| formula | symmetry | method | result |
|---|---|---|---|
| Ba4LaTa3O12 | Im-3m | r2SCAN | ħω_p 2.99 eV; rms Fermi velocity ⟨v_F²⟩^(1/2) 4.28 ×10⁵ m/s; figure of merit ρ0λ 24.0 ×10⁻¹⁶ Ω m² |
| HO3ScSr2 | P4/nmm, #129 | r2SCAN | Sc 3d PDOS per atom integrated over occupied states 1.3; normalized first moment of the occupied Sc 3d projected density of states about the VBM -2.12 eV; O 2p PDOS per atom integrated over occupied states 5.2; normalized first moment of the occupied O 2p projected density of states about the VBM -1.57 eV; H 1s PDOS per atom integrated over occupied states 1.6; normalized first moment of the occupied H 1s projected density of states about the VBM -1.06 eV |
| zirconium cobalt arsenide Zr6CoAs2 | P-62m, #189 | r2SCAN | resistivity × MFP, worst axis 34.4 ×10⁻¹⁶ Ω m² |
| IO6PdRb | P312, #149 | r2SCAN | ab-plane hole mass 4.7 mₑ; hole mass parallel to the c-axis 45 mₑ |
| Zr3Se4 | C2/m | r2SCAN | mean atomic volume 22.9 Å³ per atom |
| H5O8P2Tl | C2/c, #15 | r2SCAN | D_calc 3.56 g/cm^3 |
| SiBiP | P3m1 | r²SCAN+rVV10 | single-crystal elastic constant C11 149 GPa; single-crystal elastic constant C12 45.5 GPa; single-crystal elastic constant C13 2.0 GPa; single-crystal elastic constant C33 52.6 GPa; single-crystal elastic constant C44 3.8 GPa; single-crystal elastic constant C14 0.1 GPa |
| RaCeO3 | Imma | r2SCAN | mh* (∥ a) 1.2 mₑ; hole mass parallel to the c-axis 1.4 mₑ; hole mass along the b-axis 2.0 mₑ |
| BaPt3Ag2 intermetallic | P6/mmm, #191 | r2SCAN | ħω_p 3.93 eV; rms Fermi velocity ⟨v_F²⟩^(1/2) 6.35 ×10⁵ m/s; figure of merit ρ0λ 21.4 ×10⁻¹⁶ Ω m²; minimum plasma frequency 3.52 eV; plasma frequency along the direction where it is highest 4.12 eV; resistivity scaling figure of merit ρλ for the best axis 19.0 ×10⁻¹⁶ Ω m² |
| barium strontium gallium silicide BaSrGaSi | Amm2, #38 | r2SCAN | Ba 5p PDOS per atom integrated over occupied states 6.0; barycentre of the filled part of the Ba 5p band referenced to the Fermi energy -13.75 eV; Ga 4s PDOS per atom integrated over occupied states 1.4; barycentre of the filled part of the Ga 4s band referenced to the Fermi energy -5.85 eV; Ga 4p PDOS per atom integrated over occupied states 2.8; barycentre of the filled part of the Ga 4p band referenced to the Fermi energy -1.64 eV |
| ruthenium selenide RuSe | P4/nmm, #129 | r²SCAN+rVV10 | shortest Ru–Se bond length 2.41 Å |
| RbLiRhF6 | P312 | r2SCAN | shortest Rh–F bond length 1.92 Å; shortest Li–F bond length 2.05 Å; shortest Rb–F bond length 2.77 Å |
| sodium cerium scandium sulfide Na3CeSc2S6 | C2/m, #12 | r2SCAN | formation energy from the elements -2.02 eV atom⁻¹ |
| calcium ruthenium phosphide Ca2RuP4 | Pbca, #61 | r2SCAN | bulk-to-shear modulus ratio 1.57; longitudinal wave speed cL 6.66 km/s; shear-wave speed cs 3.91 km/s; average speed of sound 4.34 km/s; Debye temperature θD 481 K; minimum phonon thermal conductivity 1.1 W m-1 K-1 |
| V5W5Cr2 intermetallic | C2/m, #12 | r2SCAN | magnetic moment 0.00 μB per atom |
| BaPt4Si4 | I4/m | r2SCAN | real part of the relative permittivity at 633 nm 13; imaginary permittivity ε″ at 633 nm 11 |